Simulation summary

cesium auride oxide (P6_3/mmc, #194), sulfur at the oxygen position, 1 out of 6; SCAN; computed widest band gap in the vicinity of the Fermi level: 1.686 eV; computed energy gap between occupied and unoccupied states: 1.686 eV
YScInN3 (C2); DFT-HSE06; computed widest band gap in the vicinity of the Fermi level: 2.612 eV; computed energy gap between occupied and unoccupied states: 2.612 eV
Fr4AuCl3 (Cmmm), neutral Au interstitial, 32-atom cell; AM05; computed widest band gap in the vicinity of the Fermi level: 1.560 eV; computed energy gap between occupied and unoccupied states: 0.375 eV
ordered Ga0.6Al0.4P0.4As0.6 (Cm, #8), tellurium at the phosphorus position (site 1 of 2), 1 out of 6; r2SCAN+SOC; computed widest band gap in the vicinity of the Fermi level: 1.649 eV; computed energy gap between occupied and unoccupied states: 0.000 eV
B4PAsSb2 (I-42m, #121), silicon at the antimony position, 1 out of 8; vdW-DF-cx; computed widest band gap in the vicinity of the Fermi level: 0.768 eV; computed energy gap between occupied and unoccupied states: 0.000 eV
BeAg2GeO4 (I-4); DFT-HSE06; computed widest band gap in the vicinity of the Fermi level: 2.193 eV; computed energy gap between occupied and unoccupied states: 2.193 eV
V2O5 (Cc), neutral O vacancy (site 5 of 5), 28-atom cell; DFT-HSE06 (remark: doubtful); computed widest band gap in the vicinity of the Fermi level: 1.826 eV [measured: undoped V2O5 (Pmmn): band gap = 2.2 eV]
chalcopyrite CuInS2 (I-42d), Zr substituting for Cu, 1 in 8; DFT-HSE06 (remark: doubtful: the moment doesn't fit the electron count, so bands are partly filled on this k-mesh); computed widest band gap in the vicinity of the Fermi level: 0.866 eV; computed energy gap between occupied and unoccupied states: 0.000 eV; total spin moment per cell: 2.25 μB; largest single-site spin moment (m_max): 1.051 μB [measured: undoped CuInS2 (chalcopyrite, I-42d): band gap = 1.5 eV (298 K)]